## strontium gallate (C2, no. 5)
a fit to the RPA's screening (on r2SCAN's bands) results
inverse range of the dielectric screening: 1.36 Å⁻¹